LiNi4O5 (C2/m), (31-2) surface by r2SCAN => surface formation energy 0.93 J/m²
Ca3Ag2Ga9 (Pmmn), (132) surface by r2SCAN => work function Φ 3.88 eV
BaMnTeO6 (P312) by r2SCAN => net spin moment 0.00 μ_B/atom
LuBiO4 (P4212) by B3LYP => theoretical smallest direct band-gap energy E_g,dir 2.42 eV, density 9.54 g cm⁻³
MnNi4Zn3 (R-3m) by r2SCAN => net spin moment 0.68 μ_B/atom
LuPt2B (P6222) by r2SCAN => net spin moment 0.00 μ_B/atom
T′-La2PdO4 (I4/mmm), (103) face by r2SCAN => r2SCAN-calculated energy of nondissociative adsorption of H2 -0.53 eV
BaYCuS3 (Cmcm), (010) surface by RPBE => DFT-RPBE adsorption energy E_ad of molecularly adsorbed CO2 -0.19 eV
CdBeSe2 (Pna21) by r2SCAN => net spin moment 0.00 μ_B/atom
cubic perovskite RbPaO3 by HSE06 => theoretical E_gap 4.99 eV
HgCd3Se4 (P-43m), (100) face by r2SCAN+rVV10 => surface formation energy 0.42 J/m²
normal spinel CoGa2O4 by r2SCAN+U+rVV10 => mean atomic volume 10.3 A^3/atom